DFT results

- amorphous SiO2 with a methylated surface, used as a model of SiOCH, having 2.8 Si-CH3 and 1.4 OH per square nanometer, inhibitor layer of CF3COOH (bound by CF3COOH + OH* → C2O2F3* + H2O), 1.45 nm² supercell: r2SCAN+rVV10 (remark: this method missed its lab check on layers' densities and losses; another form might fill its gaps; one patch of a glass that a learned potential made; the slab may have a lower form; this layer may not form) areal density at saturation (limit: no sites left, or further molecules bound more than 0.5 eV less strongly than the first) 0.7 molecules per nm²
- clean (111) facet of Cu, inhibitor layer of 1,2-ethanedithiol (bound by ethanedithiol → C2H5S2* + ½ H2), 1.48 nm² supercell: RPBE//r2SCAN+rVV10 (remark: r2SCAN+rVV10 missed its lab check on layers' densities and losses) areal density at saturation (limit: no sites left, or further molecules bound more than 1.2 eV less strongly than the first) 6.1 molecules per nm²
- amorphous Al2O3 surface bearing 7.2 OH groups per nm², inhibitor layer of benzotriazole (bound by benzotriazole + OH* → C6H4N3* + H2O), 1.11 nm² supercell: HSE06-D3(BJ)//r2SCAN+rVV10 (remark: r2SCAN+rVV10 missed its lab check on layers' densities and losses; one patch of a glass that a learned potential made; the slab has a lower form) areal density at saturation (limit: no sites left, or further molecules bound more than 0.8 eV less strongly than the first) 3.6 molecules per nm²
- amorphous HfO2 surface bearing 6.7 OH groups per nm², inhibitor layer of butyl(dimethylamino)dimethylsilane (bound by SiMe2(nBu)(NMe2) + H* → SiC6H15* + C2H7N), 1.19 nm² supercell: ωB97M-V//r2SCAN+rVV10 (remark: r2SCAN+rVV10 missed its lab check on layers' densities and losses; one patch of a glass that a learned potential made) areal density at saturation (limit: no sites left, or further molecules bound more than 0.7 eV less strongly than the first) 2.5 molecules per nm²